DFT results

* MoO$_2$Br$_2$* dissociation to MoOBr$_2$* + O* on Br/Mo(110) with 3.6 Br atoms/nm², lateral cell area: 1.12 nm²: harmonic transition-state theory on optB88-vdW//rev-vdW-DF2 (remark: the same calculation in rev-vdW-DF2 missed its lab check on clean surfaces' barriers; the layer rearranges into a higher form than its reference, and a lower one may exist; may be too fast, as any rise to the separated fragments isn't counted) log10 of the reaction probability per collision from the gas (300 °C, if the layer doesn't block it) 0.0